Calculated properties

| Crystal | Symmetry | System | Functional | Remark | Result |
|---|---|---|---|---|---|
| beta-Si3N4 | P63/m | Al on Si's site next to C on N's site, in its lowest form at each charge | HSE06 hybrid DFT | the pair may not be bound; the supercell may bias an open shell's anisotropy; its two charges lie on unlike sites or axes; not checked against measurements | transition level above the valence band top at a hydrostatic volume change of -1.5% (0/-1) 2.039 eV; transition level above the valence band top at a hydrostatic volume change of +1.5% (0/-1) 1.887 eV; transition level above the valence band top at -2% biaxial strain in the (001) plane (0/-1) 1.734 eV; transition level above the valence band top at +2% biaxial strain in the (001) plane (0/-1) 2.265 eV; transition level above the valence band top at -1% strain under uniaxial stress along [100] in the most favourable orientation (0/-1) 1.931 eV; transition level above the valence band top at +1% strain under uniaxial stress along [100] in the most favourable orientation (0/-1) 2.004 eV |
| zinc-blende indium phosphide | - | palladium incorporated on the indium sublattice, minimum-energy configuration at every charge state | HSE06 hybrid DFT | the same atoms are lower as another defect; the spin is unsure | transition level above the valence band top at a hydrostatic volume change of -1.5% (+1/0) 0.085 eV; transition level above the valence band top at a hydrostatic volume change of +1.5% (+1/0) 0.083 eV; transition level above the valence band top at -2% biaxial strain in the (001) plane in the most favourable orientation (+1/0) 0.082 eV; transition level above the valence band top at +2% biaxial strain in the (001) plane in the most favourable orientation (+1/0) 0.075 eV; transition level above the valence band top at -1% strain under uniaxial stress along [110] in the most favourable orientation (+1/0) 0.079 eV; transition level above the valence band top at +1% strain under uniaxial stress along [110] in the most favourable orientation (+1/0) 0.081 eV |
| zinc-blende gallium arsenide | F-43m | complex of magnesium incorporated on the gallium sublattice and oxygen incorporated on the arsenic sublattice, minimum-energy configuration at every charge state | HSE06 hybrid DFT | - | transition level above the valence band top at a hydrostatic volume change of -1.5% (-1/-2) 1.242 eV; transition level above the valence band top at -2% biaxial strain in the (001) plane in the most favourable orientation (-1/-2) 1.084 eV; transition level above the valence band top at -1% strain under uniaxial stress along [110] in the most favourable orientation (-1/-2) 1.179 eV |
| rhombohedral lanthanum aluminate | - | chromium incorporated on the aluminum sublattice, minimum-energy configuration at every charge state | HSE06 hybrid DFT | rough, as the host's stress is far from linear; the supercell may bias an open shell's anisotropy; not checked against measurements | transition level above the valence band top at a hydrostatic volume change of -1.5% (+1/0) 1.495 eV; transition level above the valence band top at a hydrostatic volume change of +1.5% (+1/0) 1.398 eV; transition level above the valence band top at +2% biaxial strain in the (001) plane (+1/0) 1.246 eV; transition level above the valence band top at -1% strain under uniaxial stress along [100] in the most favourable orientation (+1/0) 1.393 eV; transition level above the valence band top at +1% strain under uniaxial stress along [100] in the most favourable orientation (+1/0) 1.407 eV |
| ordered Hf₀.₅Zr₀.₅O₂ | Pc | complex of fluorine incorporated on the oxygen sublattice and lanthanum incorporated on the hafnium sublattice, ordered alloy, lowest-energy configuration for each charge state | HSE06 hybrid DFT | the supercell may bias an open shell's anisotropy; its two charges lie on unlike sites or axes; not checked against measurements | transition level above the valence band top at a hydrostatic volume change of -1.5% (0/-1) 5.335 eV; transition level above the valence band top at a hydrostatic volume change of +1.5% (0/-1) 5.233 eV; transition level above the valence band top at +2% biaxial strain in the (001) plane (0/-1) 5.244 eV; transition level above the valence band top at -1% strain under uniaxial stress along [100] (0/-1) 5.253 eV |
| alpha-quartz SiO2 | P3221 | S on O's site next to Sn on Si's site, in its lowest form at each charge | HSE06 hybrid DFT | the supercell may bias an open shell's anisotropy; not checked against measurements | transition level above the valence band top at a hydrostatic volume change of -1.5% (+1/0) 1.290 eV; transition level above the valence band top at a hydrostatic volume change of +1.5% (+1/0) 1.184 eV; transition level above the valence band top at -2% biaxial strain in the (001) plane (+1/0) 1.363 eV; transition level above the valence band top at +2% biaxial strain in the (001) plane (+1/0) 1.090 eV; transition level above the valence band top at -1% strain under uniaxial stress along [100] in the most favourable orientation (+1/0) 1.277 eV; transition level above the valence band top at +1% strain under uniaxial stress along [100] in the most favourable orientation (+1/0) 1.198 eV |
| w-aluminum nitride | - | complex of calcium incorporated on the aluminum sublattice and silicon incorporated on the aluminum sublattice, minimum-energy configuration at every charge state | HSE06 hybrid DFT | not checked against measurements | transition level above the valence band top at a hydrostatic volume change of -1.5% (+1/0) 0.677 eV; transition level above the valence band top at a hydrostatic volume change of +1.5% (+1/0) 0.669 eV; transition level above the valence band top at -2% biaxial strain in the (001) plane (+1/0) 0.881 eV; transition level above the valence band top at +2% biaxial strain in the (001) plane (+1/0) 0.461 eV; transition level above the valence band top at -1% strain under uniaxial stress along [100] in the most favourable orientation (+1/0) 0.716 eV; transition level above the valence band top at +1% strain under uniaxial stress along [100] in the most favourable orientation (+1/0) 0.635 eV |
| zinc-blende ZnSe | F-43m | complex of chlorine incorporated on the selenium sublattice and indium incorporated on the zinc sublattice, minimum-energy configuration at every charge state | HSE06 hybrid DFT | the pair may not be bound; not checked against measurements | transition level above the valence band top at a hydrostatic volume change of -1.5% (+2/0) 1.620 eV; transition level above the valence band top at a hydrostatic volume change of +1.5% (+2/0) 1.684 eV; transition level above the valence band top at -2% biaxial strain in the (001) plane in the most favourable orientation (+2/0) 1.475 eV; transition level above the valence band top at +2% biaxial strain in the (001) plane in the most favourable orientation (+2/0) 1.560 eV; transition level above the valence band top at -1% strain under uniaxial stress along [110] in the most favourable orientation (+2/0) 1.564 eV; transition level above the valence band top at +1% strain under uniaxial stress along [110] in the most favourable orientation (+2/0) 1.626 eV |
| periclase (magnesium oxide) | - | complex of titanium incorporated on the magnesium sublattice and hydrogen in an interstitial position, minimum-energy configuration at every charge state | HSE06 hybrid DFT | the supercell may bias an open shell's anisotropy; not checked against measurements | transition level above the valence band top at a hydrostatic volume change of -1.5% (+1/0) 4.089 eV; transition level above the valence band top at a hydrostatic volume change of +1.5% (+1/0) 4.007 eV; transition level above the valence band top at -2% biaxial strain in the (001) plane in the most favourable orientation (+1/0) 4.042 eV; transition level above the valence band top at +2% biaxial strain in the (001) plane in the most favourable orientation (+1/0) 3.930 eV; transition level above the valence band top at -1% strain under uniaxial stress along [110] in the most favourable orientation (+1/0) 4.039 eV; transition level above the valence band top at +1% strain under uniaxial stress along [110] in the most favourable orientation (+1/0) 3.984 eV |
| rutile germanium dioxide | P4₂/mnm | mercury incorporated on the germanium sublattice, minimum-energy configuration at every charge state | HSE06 hybrid DFT | the supercell may bias an open shell's anisotropy; not checked against measurements | transition level above the valence band top at a hydrostatic volume change of -1.5% (-1/-2) 2.514 eV; transition level above the valence band top at a hydrostatic volume change of +1.5% (-1/-2) 2.379 eV; transition level above the valence band top at +2% biaxial strain in the (001) plane (-1/-2) 2.432 eV; transition level above the valence band top at -1% strain under uniaxial stress along [100] (-1/-2) 2.454 eV; transition level above the valence band top at +1% strain under uniaxial stress along [100] (-1/-2) 2.448 eV |
| sapphire (alumina) | - | complex of chlorine incorporated on the oxygen sublattice and an aluminum vacancy defect, minimum-energy configuration at every charge state | HSE06 hybrid DFT | the spin is unsure; the supercell may bias an open shell's anisotropy; not checked against measurements | transition level above the valence band top at a hydrostatic volume change of -1.5% (0/-1) 1.734 eV; transition level above the valence band top at a hydrostatic volume change of +1.5% (0/-1) 1.679 eV; transition level above the valence band top at -2% biaxial strain in the (001) plane (0/-1) 1.545 eV; transition level above the valence band top at +2% biaxial strain in the (001) plane (0/-1) 1.648 eV; transition level above the valence band top at -1% strain under uniaxial stress along [100] in the most favourable orientation (0/-1) 1.717 eV; transition level above the valence band top at +1% strain under uniaxial stress along [100] in the most favourable orientation (0/-1) 1.715 eV |
| monoclinic hafnium oxide | P2₁/c | complex of scandium incorporated on the hafnium sublattice and hydrogen in an interstitial position, minimum-energy configuration at every charge state | HSE06 hybrid DFT | the pair may not be bound; not checked against measurements | transition level above the valence band top at a hydrostatic volume change of -1.5% (0/-2) 4.426 eV; transition level above the valence band top at a hydrostatic volume change of +1.5% (0/-2) 4.338 eV; transition level above the valence band top at +2% biaxial strain in the (001) plane (0/-2) 4.285 eV; transition level above the valence band top at -1% strain under uniaxial stress along [100] (0/-2) 4.429 eV; transition level above the valence band top at +1% strain under uniaxial stress along [100] (0/-2) 4.317 eV |